Q: What does DFT (r2SCAN) give for trigonal LiAgAl in P3m1?
A: The Ag–Al nearest-neighbor distance is 2.68 angstrom, the Li–Ag nearest-neighbor distance is 2.68 angstrom and the nearest-neighbour Li–Li distance is 2.68 angstrom.

Q: What does DFT (r2SCAN) give for orthorhombic Sr$_{3}$Tl$_{5}$ in Cmcm?
A: The nearest-neighbour Tl–Tl distance is 3.15 angstrom and the Sr–Tl nearest-neighbor distance is 3.37 angstrom.

Q: What does DFT (r2SCAN) give for tetragonal Y$_{2}$Ni$_{3}$AuGa$_{4}$ in P-4m2?
A: The Ni–Ga nearest-neighbor distance is 2.31 angstrom, the Au–Ga nearest-neighbor distance is 2.52 angstrom and the Y–Ni nearest-neighbor distance is 3.07 angstrom.

Q: What does DFT (r2SCAN) give for monoclinic Na$_{2}$ScInS$_{4}$ in P2/m?
A: The Sc–S nearest-neighbor distance is 2.61 angstrom, the In–S nearest-neighbor distance is 2.63 angstrom and the Na–S nearest-neighbor distance is 2.85 angstrom.

Task: estimate the DFT (r2SCAN) result for tetragonal SrCu$_{4}$Al$_{2}$ in I4/mcm.
Answer: nearest-neighbour Cu–Cu distance 2.45 angstrom, Cu–Al nearest-neighbor distance 2.55 angstrom and Sr–Cu nearest-neighbor distance 3.07 angstrom

Q: What does DFT (r2SCAN) give for monoclinic Pb$_{2}$CdPuO$_{6}$ in C2/m?
A: The Pu–O nearest-neighbor distance is 1.87 angstrom, the Cd–O nearest-neighbor distance is 2.26 angstrom and the Pb–O nearest-neighbor distance is 2.42 angstrom.

Q: What does DFT (r2SCAN) give for monoclinic Y$_{2}$Mg$_{3}$Rh$_{2}$ in C2/m?
A: The Mg–Rh nearest-neighbor distance is 2.66 angstrom and the Y–Rh nearest-neighbor distance is 2.89 angstrom.

Task: estimate the DFT (r2SCAN) result for rhombohedral La$_{2}$IrAl$_{3}$ in R-3m.
Answer: Ir–Al nearest-neighbor distance 2.80 angstrom and La–Al nearest-neighbor distance 3.26 angstrom

Q: What does DFT (r2SCAN) give for rhombohedral Zr$_{4}$Co$_{3}$Rh in R-3m?
A: The Zr–Co nearest-neighbor distance is 2.75 angstrom and the Zr–Rh nearest-neighbor distance is 2.81 angstrom.

Task: estimate the DFT (r2SCAN) result for orthorhombic Na$_{2}$CuO$_{2}$ in Immm.
Answer: Cu–O nearest-neighbor distance 1.96 angstrom and Na–O nearest-neighbor distance 2.30 angstrom

Q: What does DFT (r2SCAN) give for hexagonal Ba$_{3}$SrCa$_{5}$ in P6$_{3}$/mcm?
A: The Ba–Ca nearest-neighbor distance is 3.78 angstrom, the nearest-neighbour Ca–Ca distance is 3.97 angstrom and the nearest-neighbour Sr–Sr distance is 3.97 angstrom.

Q: What does r²SCAN+U give for NaNi2AtO6 in R3?
A: The At–O nearest-neighbor distance is 2.01 angstrom, the Ni–O nearest-neighbor distance is 2.01 angstrom and the Na–O nearest-neighbor distance is 2.23 angstrom.

Q: What does DFT (r2SCAN) give for orthorhombic Sc$_{6}$MgMn$_{2}$ in Immm?
A: The nearest-neighbour Mn–Mn distance is 2.29 angstrom, the Sc–Mn nearest-neighbor distance is 2.70 angstrom and the Sc–Mg nearest-neighbor distance is 3.02 angstrom.

Task: estimate the DFT (r2SCAN) result for monoclinic Sr$_{3}$Pd$_{4}$Zn$_{2}$ in C2/m.
Answer: Pd–Zn nearest-neighbor distance 2.53 angstrom and Sr–Pd nearest-neighbor distance 3.10 angstrom

Task: estimate the DFT (r2SCAN) result for orthorhombic CaInAl in Pnma.
Answer: In–Al nearest-neighbor distance 2.78 angstrom and Ca–Al nearest-neighbor distance 3.25 angstrom

Q: What does DFT (r2SCAN) give for tetragonal LaCu$_{2}$ZnAl in I-4m2?
A: The Cu–Al nearest-neighbor distance is 2.51 angstrom, the nearest-neighbour Cu–Cu distance is 2.51 angstrom, the Cu–Zn nearest-neighbor distance is 2.51 angstrom and the La–Cu nearest-neighbor distance is 3.20 angstrom.

Task: estimate the DFT (r2SCAN) result for orthorhombic CsRb$_{2}$VO$_{4}$ in Pmn2$_{1}$.
Answer: V–O nearest-neighbor distance 1.72 angstrom, Rb–O nearest-neighbor distance 2.71 angstrom and Cs–O nearest-neighbor distance 3.03 angstrom

Q: What does DFT (r2SCAN) give for cubic CuCo$_{5}$S$_{8}$ in F-43m?
A: The Co–S nearest-neighbor distance is 2.22 angstrom and the Cu–S nearest-neighbor distance is 2.25 angstrom.

Task: estimate the DFT (r2SCAN) result for monoclinic Ra$_{2}$OsO$_{5}$(OH) in Cm.
Answer: O–H nearest-neighbor distance 0.97 angstrom, Os–O nearest-neighbor distance 1.79 angstrom and Ra–O nearest-neighbor distance 2.76 angstrom

Task: estimate the r²SCAN+rVV10 result for C26H31NO4 in P1.
Answer: H–O nearest-neighbor distance 0.98 angstrom, C–H nearest-neighbor distance 1.08 angstrom, nearest-neighbour C–C distance 1.34 angstrom, C–O nearest-neighbor distance 1.36 angstrom and C–N nearest-neighbor distance 1.45 angstrom

Task: estimate the DFT (r2SCAN) result for orthorhombic NaCeMnS$_{3}$ in Pnma.
Answer: Mn–S nearest-neighbor distance 2.34 angstrom, Ce–S nearest-neighbor distance 2.86 angstrom and Na–S nearest-neighbor distance 2.89 angstrom

Q: What does r²SCAN+rVV10 give for orthorhombic La$_{3}$SiTe$_{2}$ in Fddd?
A: The La–Si nearest-neighbor distance is 3.05 angstrom and the La–Te nearest-neighbor distance is 3.21 angstrom.

Task: estimate the DFT (r2SCAN) result for tetragonal Zr$_{3}$Cu$_{2}$Au in P4mm.
Answer: Cu–Au nearest-neighbor distance 2.74 angstrom, Zr–Cu nearest-neighbor distance 2.82 angstrom and Zr–Au nearest-neighbor distance 2.86 angstrom

Q: What does r²SCAN+rVV10 give for Rb3Fe2Se4 in Pnma?
A: The Fe–Se nearest-neighbor distance is 2.41 angstrom and the Rb–Se nearest-neighbor distance is 3.33 angstrom.

Q: What does DFT (r2SCAN) give for Th2PuN5 in C2/c?
A: The Pu–N nearest-neighbor distance is 1.93 angstrom and the Th–N nearest-neighbor distance is 2.30 angstrom.

Task: estimate the DFT (r2SCAN) result for monoclinic IrPdZn$_{4}$ in C2/m.
Answer: Ir–Zn nearest-neighbor distance 2.63 angstrom and Pd–Zn nearest-neighbor distance 2.67 angstrom

Task: estimate the r²SCAN+rVV10 result for SbSeCl9 in P21/m.
Answer: Se–Cl nearest-neighbor distance 2.16 angstrom and Sb–Cl nearest-neighbor distance 2.34 angstrom

Q: What does r²SCAN+rVV10 give for monoclinic RbLiPbBr$_{4}$ in P2$_{1}$/m?
A: The Li–Br nearest-neighbor distance is 2.43 angstrom, the Pb–Br nearest-neighbor distance is 3.00 angstrom and the Rb–Br nearest-neighbor distance is 3.29 angstrom.

Q: What does DFT (r2SCAN) give for tetragonal Sc$_{2}$ZnGa$_{8}$ in P4/mmm?
A: The Zn–Ga nearest-neighbor distance is 2.56 angstrom, the nearest-neighbour Ga–Ga distance is 2.86 angstrom and the Sc–Ga nearest-neighbor distance is 2.88 angstrom.

Q: What does DFT (r2SCAN) give for tetragonal MgZr$_{4}$Ag in P4/mmm?
A: The Zr–Ag nearest-neighbor distance is 3.03 angstrom, the nearest-neighbour Zr–Zr distance is 3.13 angstrom and the nearest-neighbour Mg–Mg distance is 3.17 angstrom.

Q: What does r²SCAN+U give for trigonal rubidium iron molybdate in P-3?
A: The Mo–O nearest-neighbor distance is 1.72 angstrom, the Fe–O nearest-neighbor distance is 2.00 angstrom and the Rb–O nearest-neighbor distance is 3.07 angstrom.

Task: estimate the r²SCAN+rVV10 result for trigonal LiDyTe$_{2}$ in P-3m1.
Answer: Li–Te nearest-neighbor distance 3.02 angstrom and Dy–Te nearest-neighbor distance 3.07 angstrom